DFT results

aqueous reaction H3PO4 + Zn(OH)(OSn(OH)3)(H2O)2 → Sn(OH)3(OP(O)(OH)2) + Zn(OH)2(H2O)2, non-ionized species at 1 mol·L⁻¹ in pure water, solvent not modeled explicitly; PBE0-D3(BJ)/SMD//B3LYP-D4 (remark: checked against only a few measurements); Gibbs energy of reaction at 25 °C -3.6 kJ/mol
amorphous In-Ga-Zn oxide (In:Ga:Zn = 1:3:2), Zn atom (bonded to 4 O; 2.67 Å from the defect) at an O vacancy holding one H (charge -1; as H on metal; the missing O was bonded to 1 In, 1 Ga and 1 Zn; nearest metals Zn at 1.5 Å, Ga at 1.6 Å, In at 2.4 Å, Ga at 3.1 Å and Zn at 3.3 Å); LAK on r2SCAN geometries (remark: such values missed their lab check; a learned potential made the glass; the structure isn't a minimum in HSE06; metals trap two of the electrons, and in HSE06 such forms are almost never as stable as charge +1); quadrupole coupling C_Q of ⁶⁷Zn -12.2 MHz
gaseous GaCl2(OSiH3); PBE0-D3(BJ); dipole moment 0.56 D; HOMO energy -9.07 eV; computed HOMO-LUMO gap 7.17 eV; zero-point energy 83.9 kJ/mol; standard entropy at 298 K 392 J/(mol K); harmonic wavenumber of the strongest infrared band 972 cm-1
a regular O atom near the interface of amorphous SiO2 on β-Ga2O3(-201), 1.3 Å into the amorphous SiO2 from interface 2, total charge +1, reaction: among the atoms of O-H, a step that breaks Ga-O, Ga-O and O-H and forms O-H; r2SCAN (remark: one path at one site in one model; a more direct path may be much lower; the products have a lower arrangement; only H's modes are counted; not checked against measurements); zero-point correction to the forward barrier (with hydrogen) -0.141 eV; zero-point correction to the forward barrier (with deuterium) -0.100 eV; zero-point correction to the reverse barrier (with hydrogen) -0.132 eV; zero-point correction to the reverse barrier (with deuterium) -0.094 eV; zero-point correction to the reaction energy (with hydrogen) -0.009 eV; zero-point correction to the reaction energy (with deuterium) -0.006 eV
NiO bulk phase (Fm-3m), etch reaction NiO(s) + 2 CH3COOH(g) → Ni(CH3COO)2(g) + H2O(g); RPBE//r2SCAN+rVV10 (remark: only r2SCAN+rVV10 has a lab check's verdict; a structure isn't fully relaxed; another spin state is close in energy); overall reaction energy per atom removed -0.01 eV
gas-phase dissociation ZrCl3(SMe)⁺ → ZrCl2(SMe)⁺ + Cl; ωB97M-V//ωB97X-D3(BJ) (remark: not checked against measurements); dissociation energy at 0 K 3.01 eV
a-SiO2 with an OH site density of 4.1 sites/nm², reaction O-[C8H11O2Si]* + MoCl5 → O-MoCl4* + [C8H11O2Si]Cl at a full inhibitor layer of trimethoxy(phenyl)silane (bound by SiPh(OMe)3 + H* → SiC8H11O2* + CH4O; 2.1 per nm²), surface cell area 1.45 nm², p = 10 Pa; transition-state theory on r2SCAN+rVV10 (remark: not checked against measurements; an unconfirmed saddle; one patch of a glass that a learned potential made; the slab has a lower form; with estimated vibrations); log10 of the net rate per site in s⁻¹, ignoring competing reactions (250 °C) -15.3; log10 of the net rate per site in s⁻¹, ignoring competing reactions (400 °C) -12.1; log10 of the net rate per site in s⁻¹, ignoring competing reactions (550 °C) -10.1
gaseous NbO(OH)3, name: trihydroxooxoniobium; CCSD(T)//ωB97X-D3(BJ) (remark: not checked against measurements); vertical ionization energy 11.78 eV; adiabatic ionization energy 10.58 eV; adiabatic electron affinity 0.18 eV; anion vertical detachment energy 1.28 eV
an extra Al atom in hydrogenated amorphous silicon carbonitride (SiCN:H) with 39% H, charge +3, Fermi level at mid-gap, mean over cells' lowest sites; r2SCAN (remark: not checked against measurements; the glass is a bond-switching model; the glass settled further in some cells); solution energy (against bulk Al) 4.95 eV; solution energy (against a free Al atom) 1.36 eV
amorphous InGaZnO4 of low density (4.75 g/cm³), Zn atom (bonded to 3 O; 3.23 Å from the defect) at an O vacancy (charge +2; the missing O was bonded to 1 In, 1 Ga and 1 Zn; nearest metals Zn at 2.0 Å, In at 2.3 Å, Ga at 2.9 Å, Zn at 3.2 Å and Ga at 3.3 Å); r2SCAN (remark: not checked against measurements; a learned potential made the glass; without the cell's charged background, about 0.2 eV higher per unit of positive charge; with the core hole its sign may differ); initial-state Zn 1s binding-energy shift (relative to its element's mean in the defect-free film) 0.88 eV; initial-state Zn 1s binding-energy shift (relative to the same atom without the defect) 0.04 eV
isolated neutral S–Zr atom pair, most stable electronic state found within the spin-unrestricted approach; scalar-relativistic PBE0 (remark: unlike r2SCAN's); net number of unpaired spins (1.8 Å apart) 0.00
rutile O2Sn, erbium atom occupying a tin lattice site, defects of charge -1 at 1 × 10²⁰ cm⁻³, no scattering by free electrons or holes; r2SCAN + T-matrix and Boltzmann transport (remark: this method missed its lab check on dopants that give free carriers; the defect's scattering is probably a little low); lattice thermal conductivity at 300 K (perpendicular to c) 31.0 W/(m K); lattice thermal conductivity at 300 K (along c) 44.2 W/(m K)